Simulation summary

Q: What does r2SCAN give for Ni₂₇Sn₂₇Zr₂₆ (#216) (remark: the magnetic order is undecided)?
A: The maximum atomic magnetic moment μ_max is 0.25 μ_B, the magnetization is 0.00 T, the magnitude of the spin polarization at the Fermi level is 0.00 % and the lowest energy among non-FM spin configurations, referenced to FM is -3 meV per magnetic atom.

Task: estimate the r2SCAN result for the (001) surface of VSi2 (I4/mmm).
Answer: specific surface energy 2.05 J m-2

Task: estimate the r2SCAN result for AcGe₂Ru₂ (#70).
Answer: shear elastic modulus 42 GPa and Young's modulus 114 GPa

Task: estimate the r2SCAN result for AuCoO₂ (#194).
Answer: calculated minimum vertical gap between the valence and conduction bands 1.43 eV

Q: What does r2SCAN give for La6Ce3N10 (R-3m)?
A: The crystal density is 6.93 g cm⁻³, the formation energy with respect to competing phases is -3 meV per atom and the atomization energy per atom is 5.93 eV atom⁻¹.

Task: estimate the r2SCAN result for AlMnTi (#63).
Answer: crystal density 4.68 g cm⁻³, formation energy with respect to competing phases 35 meV per atom, atomization energy per atom 4.16 eV atom⁻¹ and DOS(EF) 0.87 per eV per atom

Q: What does r2SCAN give for Hf4ReOs3 (Im-3m)?
A: The formation energy is -0.68 eV atom⁻¹.

Q: What does r2SCAN give for the (101) face of La₂MnO₆Ta (#14)?
A: The specific surface energy is 0.84 J m-2.